Relaxed structures from a DFT study of interstitial Cl at the 1/2⟨110⟩ 60° dislocation in Pt (Fm-3m)

They can include metastable forms and reference structures, such as a clean host or a free molecule. Learned potentials proposed many of the starting structures, and made any amorphous part.

The defect in the dipole's cell (ClPt630), relaxed in PBEsol with the first 429 atoms held:
631
Lattice="42.2779 0 -0.6929 1.1936 27.1104 0.6847 0 0 8.3149" pbc="T T T"
Pt 19.886 1.14 -0.294
Pt 40.86 10.074 -0.264
Pt 42.398 12.442 -0.335
Pt 14.929 1.365 -0.198
Pt 28.166 5.28 -0.194
Pt 23.306 5.441 -0.23
Pt 25.012 7.633 -0.173
Pt 39.349 7.726 -0.17
Pt 36.134 9.88 -0.16
Pt 41.211 3.319 -0.053
Pt 33.006 5.25 -0.098
Pt 37.839 5.403 -0.083
Pt 29.799 7.508 -0.136
Pt 34.577 7.553 -0.115
Pt 31.403 9.778 -0.118
Pt 26.667 9.852 -0.117
Pt 23.578 12.271 -0.046
Pt 20.491 14.74 0.061
Pt 22.11 16.962 0.119
Pt 6.497 8.136 0.16
Pt 19.104 19.406 0.208
Pt 20.867 21.591 0.25
Pt 3.283 10.302 0.276
Pt 1.832 7.935 0.397
Pt 19.376 26.111 0.375
Pt 3.902 3.552 0.641
Pt 0.425 5.613 0.55
Pt 2.385 1.282 0.67
Pt 5.384 5.79 0.67
Pt 7.409 1.505 0.841
Pt 22.359 1.022 1.047
Pt 17.409 1.259 1.143
Pt 24.053 3.176 1.091
Pt 40.049 12.33 1.115
Pt 41.607 14.702 1.062
Pt 12.444 1.446 1.191
Pt 19.124 3.394 1.151
Pt 9.064 3.68 1.159
Pt 25.738 5.352 1.16
Pt 20.866 5.542 1.173
Pt 15.929 5.752 1.247
Pt 27.405 7.556 1.227
Pt 22.625 7.728 1.214
Pt 41.734 7.829 1.162
Pt 38.498 9.97 1.181
Pt 14.135 3.605 1.255
Pt 35.419 5.313 1.308
Pt 40.266 5.507 1.277
Pt 10.762 5.854 1.346
Pt 32.19 7.507 1.269
Pt 36.963 7.631 1.253
Pt 17.899 7.949 1.26
Pt 13.284 8.148 1.343
Pt 29.034 9.793 1.27
Pt 33.769 9.811 1.255
Pt 24.306 9.941 1.27
Pt 19.616 10.17 1.302
Pt 25.925 12.167 1.324
Pt 42.171 1.156 1.377
Pt 38.747 3.204 1.353
Pt 8.763 8.133 1.436
Pt 14.958 10.408 1.369
Pt 21.236 12.392 1.36
Pt 16.558 12.638 1.411
Pt 22.828 14.614 1.423
Pt 2.049 26.11 1.411
Pt 7.009 26.345 1.436
Pt 10.299 10.499 1.458
Pt 11.866 12.784 1.473
Pt 18.149 14.861 1.467
Pt 13.451 15.044 1.499
Pt 8.742 15.061 1.545
Pt 19.773 17.083 1.526
Pt 15.062 17.283 1.539
Pt 10.327 17.362 1.539
Pt 7.154 19.589 1.536
Pt 3.893 21.74 1.505
Pt 8.726 21.892 1.52
Pt 5.439 24.047 1.453
Pt 5.625 10.413 1.583
Pt 7.17 12.741 1.56
Pt 4.032 14.919 1.631
Pt 5.595 17.263 1.58
Pt 21.477 19.298 1.577
Pt 2.381 19.417 1.591
Pt 16.719 19.502 1.596
Pt 11.931 19.631 1.558
Pt 13.566 21.857 1.617
Pt 10.327 24.161 1.561
Pt 4.186 8.041 1.68
Pt 0.937 10.184 1.742
Pt 2.468 12.557 1.679
Pt 0.869 17.07 1.684
Pt 18.426 21.693 1.653
Pt 20.14 23.853 1.695
Pt 15.229 24.049 1.711
Pt 21.849 25.993 1.715
Pt 11.971 26.372 1.709
Pt 16.908 26.219 1.792
Pt 2.878 5.714 1.933
Pt 1.406 3.435 2.005
Pt 4.893 1.414 2.082
Pt 6.46 3.672 2.175
Pt 42.398 12.442 2.437
Pt 19.886 1.14 2.478
Pt 9.943 1.492 2.474
Pt 21.594 3.28 2.498
Pt 23.306 5.441 2.541
Pt 40.859 10.074 2.507
Pt 14.929 1.365 2.573
Pt 16.637 3.508 2.587
Pt 28.166 5.28 2.577
Pt 18.411 5.65 2.59
Pt 8.079 5.824 2.644
Pt 29.799 7.508 2.636
Pt 25.012 7.633 2.599
Pt 39.349 7.726 2.602
Pt 20.252 7.835 2.617
Pt 36.134 9.88 2.612
Pt 41.211 3.319 2.719
Pt 11.615 3.668 2.662
Pt 33.006 5.25 2.674
Pt 37.839 5.403 2.688
Pt 13.394 5.828 2.683
Pt 34.577 7.553 2.657
Pt 15.576 8.061 2.684
Pt 31.403 9.778 2.654
Pt 26.667 9.852 2.654
Pt 21.955 10.049 2.667
Pt 17.285 10.295 2.717
Pt 23.578 12.271 2.726
Pt 11.017 8.177 2.773
Pt 12.629 10.482 2.798
Pt 18.898 12.518 2.77
Pt 14.214 12.732 2.826
Pt 20.491 14.74 2.833
Pt 2.986 23.939 2.84
Pt 4.534 26.236 2.789
Pt 6.497 8.136 2.932
Pt 7.97 10.47 2.898
Pt 9.519 12.784 2.899
Pt 15.803 14.967 2.87
Pt 11.096 15.078 2.904
Pt 22.11 16.962 2.891
Pt 17.423 17.193 2.923
Pt 7.96 17.331 2.938
Pt 12.695 17.344 2.923
Pt 4.767 19.512 2.939
Pt 9.541 19.634 2.925
Pt 1.466 21.637 2.916
Pt 6.312 21.83 2.886
Pt 11.142 21.902 2.95
Pt 7.883 24.131 2.87
Pt 9.486 26.403 2.935
Pt 3.283 10.302 3.048
Pt 4.817 12.664 3.001
Pt 6.387 15.004 2.968
Pt 3.231 17.173 3.01
Pt 19.104 19.406 2.98
Pt 14.325 19.58 2.967
Pt 20.867 21.591 3.021
Pt 15.994 21.783 3.035
Pt 12.779 24.121 3.044
Pt 1.679 14.814 3.077
Pt 17.681 23.958 3.103
Pt 19.376 26.111 3.147
Pt 1.832 7.935 3.169
Pt 14.443 26.308 3.173
Pt 0.425 5.613 3.322
Pt 2.385 1.282 3.441
Pt 3.902 3.552 3.412
Pt 5.385 5.79 3.442
Pt 7.409 1.505 3.613
Pt 22.359 1.022 3.818
Pt 41.607 14.702 3.833
Pt 17.409 1.259 3.915
Pt 24.053 3.176 3.863
Pt 19.124 3.394 3.923
Pt 9.064 3.68 3.931
Pt 25.738 5.352 3.931
Pt 20.866 5.543 3.944
Pt 41.734 7.829 3.933
Pt 40.049 12.33 3.886
Pt 12.444 1.446 3.963
Pt 14.135 3.605 4.027
Pt 40.266 5.507 4.048
Pt 15.929 5.752 4.018
Pt 32.19 7.507 4.04
Pt 27.405 7.556 3.998
Pt 36.963 7.631 4.025
Pt 22.625 7.728 3.986
Pt 17.9 7.949 4.032
Pt 29.034 9.793 4.042
Pt 33.769 9.811 4.026
Pt 24.306 9.941 4.042
Pt 38.498 9.97 3.953
Pt 42.171 1.156 4.149
Pt 38.747 3.204 4.125
Pt 35.419 5.313 4.079
Pt 10.763 5.854 4.118
Pt 13.284 8.148 4.114
Pt 19.616 10.17 4.074
Pt 14.958 10.408 4.14
Pt 25.925 12.167 4.095
Pt 21.236 12.392 4.132
Pt 8.763 8.133 4.208
Pt 10.299 10.499 4.23
Pt 16.558 12.638 4.183
Pt 11.866 12.784 4.245
Pt 22.828 14.614 4.195
Pt 18.149 14.861 4.239
Pt 5.439 24.047 4.225
Pt 2.049 26.11 4.182
Pt 7.009 26.345 4.208
Pt 7.17 12.741 4.331
Pt 13.451 15.044 4.271
Pt 8.742 15.061 4.316
Pt 19.773 17.083 4.298
Pt 15.062 17.283 4.311
Pt 10.327 17.362 4.311
Pt 21.477 19.298 4.349
Pt 7.153 19.589 4.308
Pt 11.931 19.631 4.33
Pt 3.893 21.74 4.277
Pt 8.726 21.892 4.292
Pt 10.327 24.161 4.332
Pt 5.625 10.413 4.355
Pt 2.468 12.557 4.45
Pt 4.032 14.919 4.403
Pt 5.595 17.263 4.352
Pt 2.381 19.417 4.362
Pt 16.719 19.502 4.367
Pt 18.426 21.693 4.425
Pt 13.566 21.857 4.389
Pt 4.186 8.041 4.452
Pt 0.937 10.184 4.514
Pt 0.869 17.07 4.456
Pt 20.14 23.853 4.467
Pt 15.229 24.049 4.482
Pt 21.849 25.992 4.487
Pt 11.971 26.372 4.48
Pt 16.908 26.219 4.564
Pt 2.878 5.714 4.705
Pt 1.406 3.435 4.777
Pt 4.894 1.414 4.854
Pt 6.46 3.672 4.947
Pt 19.886 1.14 5.25
Pt 9.943 1.492 5.246
Pt 42.398 12.442 5.208
Pt 14.929 1.365 5.345
Pt 21.594 3.28 5.27
Pt 28.166 5.28 5.349
Pt 23.306 5.441 5.313
Pt 40.859 10.074 5.279
Pt 16.638 3.508 5.359
Pt 11.615 3.668 5.433
Pt 33.006 5.25 5.445
Pt 18.412 5.65 5.362
Pt 8.079 5.824 5.416
Pt 29.799 7.508 5.408
Pt 25.012 7.633 5.37
Pt 34.577 7.553 5.428
Pt 39.349 7.726 5.373
Pt 20.252 7.835 5.389
Pt 31.403 9.778 5.425
Pt 26.667 9.852 5.426
Pt 36.134 9.88 5.384
Pt 21.955 10.049 5.439
Pt 41.211 3.319 5.491
Pt 37.839 5.403 5.46
Pt 13.394 5.828 5.455
Pt 15.576 8.061 5.456
Pt 11.017 8.177 5.545
Pt 17.285 10.295 5.489
Pt 23.578 12.271 5.498
Pt 18.898 12.518 5.542
Pt 12.629 10.482 5.569
Pt 14.214 12.732 5.597
Pt 20.491 14.74 5.604
Pt 15.803 14.967 5.641
Pt 2.986 23.939 5.612
Pt 7.883 24.131 5.642
Pt 4.534 26.236 5.56
Pt 6.497 8.136 5.703
Pt 7.97 10.47 5.67
Pt 9.519 12.784 5.67
Pt 6.387 15.004 5.739
Pt 11.096 15.078 5.675
Pt 22.11 16.962 5.663
Pt 17.423 17.193 5.695
Pt 7.96 17.331 5.71
Pt 12.695 17.344 5.695
Pt 4.767 19.512 5.711
Pt 9.541 19.634 5.697
Pt 14.325 19.58 5.739
Pt 1.465 21.637 5.688
Pt 6.312 21.83 5.658
Pt 11.142 21.902 5.722
Pt 9.486 26.403 5.706
Pt 3.283 10.302 5.819
Pt 4.817 12.664 5.772
Pt 1.679 14.814 5.848
Pt 3.231 17.173 5.782
Pt 19.104 19.406 5.751
Pt 20.867 21.591 5.793
Pt 15.994 21.783 5.807
Pt 12.779 24.121 5.815
Pt 1.832 7.935 5.94
Pt 17.68 23.958 5.875
Pt 19.376 26.111 5.919
Pt 14.443 26.308 5.944
Pt 0.425 5.613 6.093
Pt 2.385 1.282 6.213
Pt 3.902 3.552 6.184
Pt 5.385 5.79 6.213
Pt 7.409 1.505 6.384
Pt 22.359 1.022 6.59
Pt 24.053 3.176 6.634
Pt 41.607 14.702 6.605
Pt 17.409 1.259 6.687
Pt 12.444 1.446 6.735
Pt 19.124 3.394 6.695
Pt 9.064 3.68 6.702
Pt 25.738 5.352 6.703
Pt 20.866 5.543 6.716
Pt 41.734 7.829 6.705
Pt 38.498 9.97 6.725
Pt 40.049 12.33 6.658
Pt 14.135 3.605 6.798
Pt 40.266 5.507 6.82
Pt 15.929 5.752 6.79
Pt 32.19 7.507 6.812
Pt 27.405 7.556 6.77
Pt 36.963 7.631 6.797
Pt 22.625 7.728 6.758
Pt 17.9 7.949 6.803
Pt 29.034 9.793 6.814
Pt 33.769 9.811 6.798
Pt 24.306 9.941 6.814
Pt 19.616 10.17 6.846
Pt 42.171 1.156 6.921
Pt 38.747 3.204 6.897
Pt 35.419 5.313 6.851
Pt 10.762 5.854 6.889
Pt 13.284 8.148 6.886
Pt 14.958 10.408 6.912
Pt 25.925 12.167 6.867
Pt 21.236 12.392 6.904
Pt 8.763 8.133 6.98
Pt 10.299 10.499 7.002
Pt 16.558 12.638 6.954
Pt 11.866 12.784 7.017
Pt 22.828 14.614 6.966
Pt 18.149 14.861 7.011
Pt 13.451 15.044 7.042
Pt 3.893 21.74 7.048
Pt 5.439 24.047 6.996
Pt 2.049 26.11 6.954
Pt 7.009 26.345 6.979
Pt 5.625 10.413 7.126
Pt 7.17 12.741 7.103
Pt 8.742 15.061 7.088
Pt 19.773 17.083 7.07
Pt 5.595 17.263 7.123
Pt 15.062 17.283 7.083
Pt 10.327 17.362 7.083
Pt 21.477 19.298 7.12
Pt 2.381 19.417 7.134
Pt 16.719 19.502 7.139
Pt 7.153 19.589 7.08
Pt 11.931 19.631 7.101
Pt 8.726 21.892 7.063
Pt 10.327 24.161 7.104
Pt 4.186 8.041 7.224
Pt 2.468 12.557 7.222
Pt 4.032 14.919 7.174
Pt 0.869 17.07 7.227
Pt 18.426 21.693 7.196
Pt 13.566 21.857 7.16
Pt 20.14 23.853 7.239
Pt 0.937 10.184 7.286
Pt 15.229 24.049 7.254
Pt 21.849 25.992 7.259
Pt 16.908 26.219 7.336
Pt 11.971 26.372 7.252
Pt 1.406 3.435 7.549
Pt 2.878 5.714 7.477
Pt 4.893 1.414 7.625
Pt 6.46 3.672 7.718
Pt 9.943 1.492 8.018
Pt 21.594 3.28 8.042
Pt 16.637 3.508 8.131
Pt 18.411 5.65 8.134
Pt 11.615 3.668 8.205
Pt 8.079 5.824 8.187
Pt 13.393 5.828 8.227
Pt 20.252 7.835 8.16
Pt 15.576 8.061 8.227
Pt 21.955 10.049 8.211
Pt 11.017 8.177 8.317
Pt 17.285 10.295 8.261
Pt 12.629 10.482 8.341
Pt 18.898 12.518 8.314
Pt 4.533 26.236 8.332
Pt 7.97 10.47 8.442
Pt 14.214 12.732 8.369
Pt 9.519 12.784 8.442
Pt 15.803 14.967 8.413
Pt 11.096 15.078 8.447
Pt 6.312 21.83 8.429
Pt 2.986 23.939 8.384
Pt 7.883 24.131 8.414
Pt 4.817 12.664 8.544
Pt 6.387 15.004 8.511
Pt 17.423 17.193 8.467
Pt 7.96 17.331 8.482
Pt 12.695 17.344 8.467
Pt 4.767 19.512 8.483
Pt 9.541 19.634 8.468
Pt 14.325 19.58 8.511
Pt 1.465 21.637 8.46
Pt 11.142 21.902 8.493
Pt 9.485 26.403 8.478
Pt 1.679 14.814 8.62
Pt 3.231 17.173 8.554
Pt 15.994 21.783 8.578
Pt 17.68 23.958 8.647
Pt 12.779 24.121 8.587
Pt 14.443 26.308 8.716
Pt 24.826 0.93 -0.364
Pt 29.771 0.797 -0.287
Pt 26.502 3.097 -0.287
Pt 39.266 14.58 -0.262
Pt 37.701 12.221 -0.212
Pt 31.412 2.991 -0.141
Pt 28.275 12.085 -0.078
Pt 32.99 12.064 -0.121
Pt 29.864 14.326 -0.053
Pt 34.572 14.373 -0.142
Pt 33.008 18.84 -0.052
Pt 34.755 0.822 -0.031
Pt 39.699 1.044 0.007
Pt 36.3 3.105 -0.037
Pt 25.169 14.491 0.01
Pt 31.435 16.577 -0.04
Pt 26.772 16.711 0.053
Pt 28.435 18.941 0.091
Pt 30.375 21.196 0.142
Pt 23.811 19.168 0.162
Pt 25.639 21.38 0.194
Pt 27.561 23.574 0.214
Cl 32.788 21.261 0.293
Pt 32.697 23.597 0.287
Pt 22.602 23.754 0.278
Pt 29.301 25.73 0.259
Pt 24.324 25.894 0.292
Pt 34.389 25.688 0.566
Pt 39.377 25.885 0.732
Pt 36.506 21.35 0.839
Pt 37.892 23.62 0.751
Pt 42.814 23.834 0.776
Pt 41.339 21.538 0.859
Pt 27.295 0.854 1.026
Pt 39.935 19.198 1.021
Pt 38.462 16.834 1.133
Pt 28.958 3.031 1.151
Pt 30.591 5.244 1.245
Pt 35.348 12.122 1.225
Pt 36.921 14.463 1.185
Pt 35.29 18.962 1.207
Pt 32.278 0.769 1.253
Pt 33.859 3.022 1.319
Pt 30.63 12.047 1.292
Pt 32.215 14.317 1.298
Pt 33.79 16.601 1.294
Pt 37.228 0.931 1.396
Pt 27.513 14.388 1.367
Pt 29.1 16.614 1.399
Pt 30.728 18.881 1.422
Pt 24.445 16.826 1.475
Pt 26.128 19.05 1.515
Pt 27.999 21.288 1.547
Pt 23.262 21.488 1.611
Pt 30.149 23.515 1.574
Pt 25.079 23.658 1.629
Pt 26.812 25.804 1.643
Pt 31.83 25.716 1.741
Pt 35.386 23.54 2.014
Pt 36.899 25.774 2.085
Pt 41.852 25.998 2.119
Pt 40.356 23.73 2.171
Pt 42.291 19.311 2.335
Pt 34.263 21.197 2.273
Pt 38.933 21.437 2.261
Pt 24.825 0.93 2.407
Pt 40.803 16.951 2.444
Pt 29.772 0.796 2.483
Pt 26.502 3.097 2.484
Pt 39.264 14.581 2.508
Pt 37.583 19.094 2.498
Pt 31.412 2.99 2.634
Pt 37.702 12.214 2.56
Pt 34.572 14.361 2.63
Pt 36.132 16.695 2.599
Pt 34.739 0.811 2.746
Pt 36.296 3.101 2.74
Pt 28.274 12.084 2.696
Pt 32.988 12.061 2.652
Pt 29.865 14.333 2.722
Pt 31.447 16.602 2.736
Pt 33 18.892 2.713
Pt 39.691 1.04 2.783
Pt 25.171 14.493 2.783
Pt 26.779 16.717 2.826
Pt 28.439 18.959 2.861
Pt 23.809 19.166 2.934
Pt 30.315 21.207 2.88
Pt 25.636 21.379 2.963
Pt 32.736 23.492 3.027
Pt 27.569 23.57 2.974
Pt 22.602 23.754 3.048
Pt 29.302 25.731 3.019
Pt 24.324 25.893 3.061
Pt 34.36 25.662 3.346
Pt 37.845 23.604 3.532
Pt 42.81 23.833 3.549
Pt 39.353 25.875 3.512
Pt 41.335 21.538 3.632
Pt 36.481 21.318 3.682
Pt 27.287 0.85 3.797
Pt 39.935 19.197 3.783
Pt 28.955 3.027 3.921
Pt 38.464 16.829 3.901
Pt 32.251 0.741 4.027
Pt 30.591 5.241 4.017
Pt 35.347 12.121 3.998
Pt 36.922 14.455 3.959
Pt 35.271 18.976 4.013
Pt 33.849 3.01 4.093
Pt 30.63 12.052 4.063
Pt 32.216 14.328 4.068
Pt 27.518 14.398 4.138
Pt 33.793 16.612 4.06
Pt 37.188 0.905 4.168
Pt 29.115 16.644 4.171
Pt 24.447 16.828 4.246
Pt 30.743 18.919 4.205
Pt 32.539 21.175 4.219
Pt 26.131 19.051 4.287
Pt 27.977 21.284 4.33
Pt 30.042 23.493 4.326
Pt 23.26 21.485 4.382
Pt 25.062 23.652 4.399
Pt 26.798 25.799 4.411
Pt 31.778 25.68 4.49
Pt 35.166 23.375 4.8
Pt 40.34 23.727 4.938
Pt 36.794 25.706 4.854
Pt 41.839 25.996 4.89
Pt 38.926 21.433 5.011
Pt 42.29 19.311 5.106
Pt 24.823 0.929 5.179
Pt 40.802 16.952 5.216
Pt 29.754 0.792 5.254
Pt 26.502 3.096 5.255
Pt 37.702 12.215 5.332
Pt 39.265 14.579 5.28
Pt 37.6 19.071 5.258
Pt 31.407 2.983 5.404
Pt 32.988 12.064 5.422
Pt 34.572 14.37 5.403
Pt 36.131 16.71 5.364
Pt 34.713 0.785 5.513
Pt 39.683 1.039 5.549
Pt 36.289 3.095 5.507
Pt 28.275 12.088 5.465
Pt 29.866 14.339 5.491
Pt 31.451 16.611 5.505
Pt 33.025 18.931 5.531
Pt 25.171 14.493 5.552
Pt 26.778 16.717 5.596
Pt 28.445 18.966 5.638
Pt 23.811 19.166 5.705
Pt 30.373 21.238 5.721
Pt 25.641 21.379 5.747
Pt 32.475 23.429 5.809
Pt 27.53 23.566 5.752
Pt 22.596 23.753 5.82
Pt 29.275 25.721 5.791
Pt 24.319 25.892 5.833
Pt 34.283 25.594 6.113
Pt 34.038 21.38 6.347
Pt 37.85 23.621 6.287
Pt 42.809 23.833 6.318
Pt 39.341 25.875 6.273
Pt 36.61 21.307 6.433
Pt 41.336 21.538 6.4
Pt 27.288 0.85 6.571
Pt 39.936 19.199 6.558
Pt 28.954 3.03 6.693
Pt 36.921 14.471 6.73
Pt 38.464 16.828 6.676
Pt 32.255 0.746 6.792
Pt 30.591 5.242 6.787
Pt 30.631 12.05 6.833
Pt 35.348 12.128 6.768
Pt 32.219 14.326 6.836
Pt 33.794 16.624 6.818
Pt 35.287 19 6.781
Pt 37.21 0.919 6.934
Pt 33.851 3.012 6.86
Pt 27.514 14.39 6.909
Pt 29.103 16.624 6.939
Pt 24.445 16.827 7.017
Pt 30.739 18.904 6.972
Pt 26.132 19.052 7.058
Pt 28.018 21.287 7.105
Pt 23.259 21.485 7.15
Pt 30.033 23.505 7.141
Pt 25.06 23.656 7.174
Pt 26.801 25.799 7.187
Pt 31.77 25.697 7.256
Pt 35.304 23.45 7.559
Pt 36.856 25.744 7.625
Pt 40.354 23.73 7.708
Pt 41.847 25.998 7.658
Pt 38.949 21.43 7.81
Pt 42.29 19.311 7.877
Pt 40.802 16.952 7.988
Pt 37.601 19.084 8.041
Pt 36.126 16.721 8.14
